With r2SCAN, we obtain for Rh13Al2 (P-1) a width of the photon-energy interval showing hyperbolic behaviour of 0.00 eV, a C*_ab of 3, a lightness L* of 90, a CIELAB a* of 1, a CIE b* of 3 and a plasma energy (minimum over polarisation directions) of 2.71 eV.